DFT results

tetragonal Ba3SiO5 [I4/mcm, #140], Re_{Si}, 1 of 4 replaced | r2SCAN+rVV10 | net spin moment of the cell: 1 μB | largest spin moment on one atom: 0.392 μB
BaSi4O9 [P-6c2], Co substituting for Si (6-fold site), 1 in 8 | PBEsol | net spin moment of the cell: 1 μB | largest spin moment on one atom: 0.721 μB
trigonal Cs2LiCrI6 [P-3m1, #164], O_{i}^0, 30 atoms/cell | r2SCAN | net spin moment of the cell: 11 μB | largest spin moment on one atom: 3.228 μB
delafossite AgInO2, Cr_{Ag}, Cr doping level: 25% | vdW-DF-cx+U (remark: doubtful: the moment doesn't fit the electron count, so bands are partly filled on this k-mesh) | net spin moment of the cell: 4.856 μB | largest spin moment on one atom: 4.151 μB
cinnabar-type HgSe [P3221], Nb substituting for Hg, 1 in 12 | LDA (remark: doubtful) | net spin moment of the cell: 0.436 μB | largest spin moment on one atom: 0.175 μB
Y2VO5 [C2/c], Fe substituting for V, 1 in 4 | PBEsol | net spin moment of the cell: 6.926 μB | largest spin moment on one atom: 3.560 μB
CuCNS [P63mc], Se substituting for N, 1 in 8 | optB88-vdW | net spin moment of the cell: 1 μB | largest spin moment on one atom: 0.411 μB
two-layer pseudowollastonite (CaSiO3) [C2/c, #15], Au_{Si} (site 2 of 2), 1 of 6 replaced | r2SCAN | net spin moment of the cell: 1 μB | largest spin moment on one atom: 0.344 μB
Al2Se3 [I41md], neutral Al vacancy, 30-atom cell | r2SCAN (remark: doubtful) | net spin moment of the cell: 0.333 μB | largest spin moment on one atom: 0.065 μB
tetragonal SnS2 [I41/amd, #141], Ir_{Sn}, 1 of 8 replaced | N12 (remark: doubtful) | net spin moment of the cell: 0.333 μB | largest spin moment on one atom: 0.112 μB
tetragonal ordered Ge0.5Si2.5N4 [I-4, #82], V_{N}^0 (next to 3 Si), 28 atoms/cell | r2SCAN+rVV10 | net spin moment of the cell: 1 μB | largest spin moment on one atom: 0.217 μB
tetragonal KBe4As3 [P4/mmm, #123], V_{K}^0, 32 atoms/cell | revTPSS (remark: doubtful) | net spin moment of the cell: 0.333 μB | largest spin moment on one atom: 0.019 μB
orthorhombic ordered MgS0.25Te0.75 [Pmm2, #25], As_{S}, 1 of 4 replaced | LDA | net spin moment of the cell: 1 μB | largest spin moment on one atom: 0.672 μB
chalcopyrite MgGeAs2, Ti_{Mg}, 1 of 8 replaced | PBEsol | net spin moment of the cell: 2 μB | largest spin moment on one atom: 1.092 μB
monoclinic Sr2MgPoO6 [C2/m, #12], V_{Sr}^0, 30 atoms/cell | r2SCAN+D3(BJ)-ATM | net spin moment of the cell: 2 μB | largest spin moment on one atom: 0.273 μB
NiCu2 [P-3m1], neutral Ni vacancy, 27-atom cell | HSE06 (remark: doubtful) | net spin moment of the cell: 5.709 μB
Na2LaTlI6 [R3], neutral I vacancy (site 2 of 2), 30-atom cell | r2SCAN | net spin moment of the cell: 1 μB | largest spin moment on one atom: 0.252 μB
antiperovskite Co3PdN, Co_{Pd}^0, 35 atoms/cell | HSE12s (remark: doubtful: the cells may be in different spin or electronic states, so their differences needn't come from the stated change) | net spin moment of the cell: 45.29 μB | largest spin moment on one atom: 2.202 μB
KNaGeO3 [Pna21], neutral Ge vacancy, 48-atom cell | r2SCAN | net spin moment of the cell: 2 μB | largest spin moment on one atom: 0.715 μB
tetragonal Ba2CuWO6 [I4/mmm, #139], V_{O}^0 (5-fold site), 30 atoms/cell | r2SCAN+D3(BJ)-ATM | net spin moment of the cell: 1 μB | largest spin moment on one atom: 0.386 μB
orthorhombic Al4PAsSb2 [Amm2, #38], Al_{Sb}^0, 48 atoms/cell | PBEsol (remark: doubtful) | net spin moment of the cell: 0.243 μB | largest spin moment on one atom: 0.036 μB
Ga4Al4NP7 [Cm], neutral P vacancy (site 3 of 7), 32-atom cell | LDA (remark: doubtful) | net spin moment of the cell: 0.000 μB | largest spin moment on one atom: 0.000 μB
tetragonal CaGa2SiN4 [I-42m, #121], N_{i}^0, 32 atoms/cell | PBEsol+D3(BJ) | net spin moment of the cell: 1 μB | largest spin moment on one atom: 0.364 μB
tetragonal GdSF [P4/nmm, #129], F_{i}^0, 24 atoms/cell | HSE06 (remark: doubtful) | net spin moment of the cell: 55.5 μB | largest spin moment on one atom: 6.856 μB
triclinic InNH5OF4 [P-1, #2], V_{F}^0 (site 1 of 4), 24 atoms/cell | PBEsol+SOC | net spin moment of the cell: 0.959 μB | largest spin moment on one atom: 0.330 μB | largest orbital moment on one atom, in size: 0.003 μB
orthorhombic K2NaInSb2 [Cmce, #64], V_{In}^0, 24 atoms/cell | r2SCAN | net spin moment of the cell: 3 μB | largest spin moment on one atom: 0.340 μB
MgZnGa4O8 [C2/m], neutral Ga vacancy (4-fold site), 28-atom cell | r2SCAN | net spin moment of the cell: 3 μB | largest spin moment on one atom: 0.616 μB
monoclinic Sr3Al2P4 [C2/c, #15], Ti_{Al}, Ti doping level: 25% | HLE17 | net spin moment of the cell: 1 μB | largest spin moment on one atom: 0.943 μB
orthorhombic CaHfO3 [Imma, #74], V_{Ca}^0, 30 atoms/cell | PBEsol | net spin moment of the cell: 2 μB | largest spin moment on one atom: 0.372 μB
trigonal Cs3Bi2Cl9 [P321, #150], Pb_{Bi}, 1 of 4 replaced | PBEsol+D3(BJ) | net spin moment of the cell: 1 μB | largest spin moment on one atom: 0.188 μB
monoclinic ZrMnIr [C2/m, #12], Ti_{Mn}, 1 of 12 replaced | SOGGA (remark: doubtful) | net spin moment of the cell: 1.605 μB
orthorhombic LaTaO4, C_{O} (site 1 of 4), C doping level: 12.5% | LAK | net spin moment of the cell: 2 μB | largest spin moment on one atom: 0.782 μB